DFT results

DD-PBE0 on HSE06 geometries run on monoclinic zirconia (P2₁/c), N_O-N_O complex, charge +3, spin 1/2, on the O site with 3 Zr at a mean 2.09 Å and the O site with 3 Zr at a mean 2.09 Å, about C1 symmetry, nucleus: O with 4 Zr at 2.15 to 2.27 Å, 2.99 Å from the atom with the most spin finished: isotropic hyperfine parameter a for ¹⁷O = -2.75 MHz, A_dip(¹⁷O) (A∥ = A_iso + 2A_dip) = -2.26 MHz, site spin magnetisation (Voronoi-cell integration) = 0.014 electrons
r2SCAN on HSE06 geometries run on alpha-alumina, C_Al-Y_Al complex, charge +2, spin 1/2, about C1 symmetry, nucleus: O with 2 Al at 1.76 to 1.81 Å and 1 Y at 2.02 Å, 2.39 Å from the atom with the most spin (remark: in a test radical the isotropic part was over 25% off the all-electron value) finished: isotropic hyperfine parameter a for ¹⁷O = -22.9 MHz, A_dip(¹⁷O) (A∥ = A_iso + 2A_dip) = -19.2 MHz
HSE06 run on m-hafnium oxide, Ba_Hf-W_Hf complex, charge -1, spin 1/2, about C1 symmetry, nucleus: O with 1 W at 2.11 Å and 3 Hf at 2.20 to 2.30 Å, 2.11 Å from the atom with the most spin finished: isotropic hyperfine parameter a for ¹⁷O = -3.75 MHz, A_dip(¹⁷O) (A∥ = A_iso + 2A_dip) = -5.89 MHz, site spin magnetisation (Voronoi-cell integration) = 0.046 electrons, spin-up minus spin-down p occupation in the atom's PAW sphere = 0.016 electrons